{"formula": "one K atom on free-standing single-layer h-BN with a tetravacancy (one N and its three neighbours) having 6 H-terminated rim atoms, one H each", "case": "at the transition state for passing through", "xc": "r2SCAN+rVV10", "distance of the atom from the monolayer mid-plane [Å]": 1.03, "Bader effective charge of K, positive for electron loss [e]": 0.43, "Hirshfeld spin moment of K [Bohr magnetons]": 0.46, "total magnetization [Bohr magnetons]": 1, "shortest K-H distance [Å]": 2.34, "shortest K-N distance [Å]": 2.82}
{"formula": "isolated Co atom on a suspended pristine 1T-HfS2 monolayer", "case": "where it lands", "xc": "r2SCAN+rVV10", "remark": "this method missed its lab check", "distance of the atom from the monolayer mid-plane [Å]": 1.91}